Simulation summary

Compound & Symmetry & Method & Remark & Magnetic moment per atom [Bohr magnetons per atom] \\
\hline
AlCrO4F & #85 & r²SCAN+rVV10 & - & 0.00 \\
Ba2Sm2Mn2Fe2O11 & P-42m & DFT (r2SCAN) & 4f moments left out & 0.00 \\
CuMgNiCoSe4 & R3m & r²SCAN+rVV10 & the magnetic order is undecided & 0.05 \\
YScSi & #139 & revTPSS & the magnetic order is undecided & 0.12 \\
Nb4V3Mn11 & #164 & DFT (r2SCAN) & - & 0.24 \\
cubic pyrochlore Bi2Ti2O7 & - & r²SCANh & - & 0.00 \\
Sc3N & #194 & DFT (r2SCAN) & - & 0.45 \\
CaSc2Ni & #63 & DFT (r2SCAN) & the magnetic order is undecided & 0.02 \\
FeSc2RuTe6 & #31 & r²SCAN+rVV10 & - & 0.00 \\
Sc4ZrN2 & #36 & DFT (r2SCAN) & the magnetic order is undecided & 0.13 \\
Ba2SmMgN3 & #123 & DFT (r2SCAN) & 4f moments left out & 0.00 \\
CdGaAsO & #147 & r²SCAN+rVV10 & - & 0.00 \\